DFT results

We ran binary-encounter-Bethe (BEB) theory on Hartree-Fock orbitals with an ωB97M-V threshold on gaseous AlH(SiH3) (name: hydrido(silyl)aluminium) (remark: not checked against measurements) and found that its peak total electron-impact ionization cross section is 9.04 Å² and its electron energy at the peak of the ionization cross section is 52 eV.
We ran HSE06+rVV10 on r2SCAN+rVV10 geometries on one W atom on free-standing single-layer 1H-MoS2 with a lone substitutional Nb on one Mo position (remark: not checked against measurements; the path crosses beside the opening; assumes that the spin changes freely; a lower state that displaces an atom of the sheet isn't counted) and found that its barrier to pass through the sheet from its deepest site is 2.50 eV.
We ran r2SCAN+rVV10 on trisilylamine adsorbed on bare α-Al2O3(0001) (coverage 0.73 per nm², intact) (remark: not checked against measurements; at best metastable, as a reacted form is lower in r2SCAN+rVV10) and found that its adsorption energy (negative if bound) is -2.04 eV.
When the reaction SiHCl2* → SiHCl* + Cl* on Si-terminated ZrSi2(021) (axes c < a < b) is calculated with harmonic transition-state theory on optB88-vdW//rev-vdW-DF2 (remark: the same calculation in rev-vdW-DF2 missed its lab check on barriers), the log10 of the forward rate constant in s⁻¹ (200 °C) is 7.9, the log10 of the forward rate constant in s⁻¹ (300 °C) is 8.7, the log10 of the forward rate constant in s⁻¹ (400 °C) is 9.2 and the log10 of the backward rate constant in s⁻¹ (300 °C, per site at unit coverages) is 3.8.
We ran PBEsol on rescaled r2SCAN geometries (VASP) on In_Si at the ISF on the (111) plane in Si (Fd-3m) (charge state -1) (remark: not checked against measurements) and found that its segregation energy (on the site nearest the fault plane, negative if bound) is -0.100 eV.
We ran ωB97X-D3(BJ) on gaseous AsCl2⁻ (singlet, anion of: arsenic dichloride) (remark: a ground state's spin is unsure) and found that its Hirshfeld charge on the As atom is -0.32 e and its Hirshfeld charge on each Cl atom is -0.34 e.
When the reaction Ti(NH)I2* → TiNI2* + H* on N/Ti-terminated TiN(100) is calculated with harmonic transition-state theory on optB88-vdW//rev-vdW-DF2 (remark: the same calculation in rev-vdW-DF2 missed its lab check on barriers), the log10 of the forward rate constant in s⁻¹ (200 °C) is -0.2, the log10 of the forward rate constant in s⁻¹ (300 °C) is 2.0, the log10 of the forward rate constant in s⁻¹ (400 °C) is 3.5 and the log10 of the backward rate constant in s⁻¹ (300 °C, per site at unit coverages) is 7.2.
When V_O filled by one H in amorphous InGaZnO4 (cooling rate = 270 K/ps) is calculated with DD-PBE0 (remark: a learned potential made the glass; not checked against measurements), the standard deviation over sites of the reaction energy per H of filling the vacancy from H2 gas (charge 0 when empty and +1 when filled, Fermi level at the conduction band minimum) is 0.30 eV and the standard deviation over sites of the reaction energy per H of filling the vacancy from H2 gas (charge +2 when empty and +1 when filled, Fermi level at the conduction band minimum) is 0.52 eV.
When W solute in molybdenum nitride (Mo2N) (I41/amd) (Δμ_i ≤ 0 and vacancy E_f ≥ 0 as the only bounds on the rich limits, no limits from other compounds) is calculated with optB86b-vdW on r2SCAN geometries (remark: the same calculation in r2SCAN missed its lab check; the host's order may not be its lowest; the perfect host can distort, which makes this less sure; may not be converged with the cell's size; this route is in doubt), the equilibrium activation energy of diffusion by Mo vacancies, from its most stable site (Mo-rich) is 3.19 eV and the equilibrium activation energy of diffusion by Mo vacancies, from its most stable site (N-rich) is 2.94 eV.
We ran PBEsol on rescaled r2SCAN geometries on S at a vacancy trap on the Ni sublattice of nickel silicide (NiSi) (Pnma) (S adjacent to 4 Si and 1 Ni, including the cost of creating the vacancy, H2S as S source with H2 as by-product, elemental reservoir for the removed Ni) (remark: not checked against measurements) and found that its solution energy (without zero-point energy) is 3.52 eV and its solution energy (with zero-point energy from r2SCAN) is 3.43 eV.
When molybdenum silicide (MoSi2) (I4/mmm) (C11b crystal, shear plane (110), shear direction [1-11], cell otherwise free to relax) is calculated with r2SCAN meta-GGA, the shortest Si-Si distance (among the unstrained crystal's neighbours, at the highest stress) is 2.52 Å, the longest Si-Si distance (among the unstrained crystal's neighbours, at the highest stress) is 2.98 Å, the shortest Mo-Si distance (among the unstrained crystal's neighbours, at the highest stress) is 2.53 Å and the longest Mo-Si distance (among the unstrained crystal's neighbours, at the highest stress) is 2.93 Å.
When the reaction Ru(tmm)(CO)3 → Ru(tmm)(CO)2* + CO* (Ru(tmm)(CO)3 = tricarbonyl(trimethylenemethane)ruthenium) at a full inhibitor layer of acetylacetone (enol) (bound by Hacac → C5H7O2* + ½ H2; 2.4 per nm²), less one molecule per cell, on Pt(111) (clean surface) (1.67 nm² surface unit cell, gas-phase pressure of 10 Pa) is calculated with transition-state theory on r2SCAN+rVV10 (remark: not checked against measurements; with estimated vibrations), the Arrhenius activation energy of the reaction from the adsorbed state (250 °C) is 0.23 eV, the log10 of the prefactor of the reaction from the adsorbed state in s⁻¹ (250 °C) is 13.1, the log10 of the rate constant of the reaction from the adsorbed state in s⁻¹ (250 °C) is 10.9, the log10 of the reverse rate constant in s⁻¹ (250 °C) is 11.7 and the log10 of the forward rate per site in s⁻¹, ignoring the reverse reaction (250 °C) is 4.2.